crystal & space group & case & theory & remark & result \\
\hline
wurtzite gallium(III) nitride & P6$_{3}$mc, #186 & (Vac$_\text{Ga}$–H$_\text{i}$) defect complex, charge 0, spin 1, about Cs symmetry, nucleus: Ga with 4 N at 1.89 to 1.98 Å, 4.7 Å from the atom with the most spin & DD-PBE0 on HSE06 geometries & - & quadrupole coupling eQVzz/h of ⁶⁹Ga -19.7 MHz; net spin on the atom (in its Voronoi cell) 0.002 electrons \\
β-Ga2O3 & C2/m & C on O's site, charge +1, spin 1/2, on the O site with 3 Ga at a mean 1.87 Å, about Cs symmetry, nucleus: Ga with 5 O at 1.91 to 2.10 Å and 1 C at 2.27 Å, 2.27 Å from the atom with the most spin & HSE06 & this charge is never the stable one; the sign means little, as η is near 1 & quadrupole coupling eQVzz/h of ⁶⁹Ga 11.7 MHz; field-gradient asymmetry η 1 \\
InGaZnO$_{4}$ (IGZO) & P2/m, #10 & Cr$_\text{Ga}$ center, Ga and Zn ordered in rows, charge 0, spin 3/2, about Cs symmetry, nucleus: Ga with 5 O at 1.86 to 2.20 Å, 3.36 Å from the atom with the most spin, mean of 2 alike & HSE06 & - & quadrupole coupling eQVzz/h of ⁶⁹Ga 13.8 MHz; field-gradient asymmetry η 0.33; net spin on the atom (in its Voronoi cell) 0.007 electrons; net s spin on the atom (in its PAW sphere) 0.004 electrons; net p spin on the atom (in its PAW sphere) 0.003 electrons; net d spin on the atom (in its PAW sphere) 0.001 electrons \\